Simulation summary

At the r2SCAN+rVV10 level, the band of the Si-O stretch of OH bonded to Si (mixed with the motion of the slab's own bonds; the lower in wavenumber of 2 such; one mode per cell) at the reacting site before the step O-SiHCl2* + H2O → O-SiHCl(OH)* + HCl (earlier: SiHCl3 binds at O-H and loses Cl as HCl) on SiO$_{2}$ (amorphous, surface OH: 4.1 nm⁻²) (1.5 nm² cell) (remark: such values missed their lab check in r2SCAN+rVV10; one small patch, and a learned potential made the glass) shows a ν̃_harm of 942 cm⁻¹ and a harmonic wavenumber with deuterium substituted for hydrogen of 938 cm⁻¹.
At the rev-vdW-DF2 level, the band of the O-H stretch of OH bonded to Si (one mode per cell) at the reacting site before the step O-H* + SiMe3(NMe2) → O-SiMe3* + HNMe2 on fully passivated Si(100)-2×1 with one OH on each dimer atom along one side of the row and one H on each along the other (1.2 nm² cell) shows a ν̃_harm of 3651 cm⁻¹.